Simulation summary

- Ag1 As1 Rb2 S4 (Fddd, No. 70): r2SCAN+rVV10 dNN(As–S) 2.18 Å, dNN(Ag–S) 2.61 Å, dNN(Rb–S) 3.36 Å